{"compound": "CsKS₂", "space_group": "P6₃/mmc, no. 194", "method": "r²SCAN+rVV10", "ΔEf [eV/atom]": -1.1}
{"compound": "cubic Rb3Sb", "space_group": "Fm-3m", "method": "r²SCAN+rVV10", "ρ [g/cm3]": 3.76, "cohesive energy (E_coh) [eV/atom]": 1.84, "experimental value": "Rb3Sb (cubic): density 3.64 g/cm³ (X-ray density)"}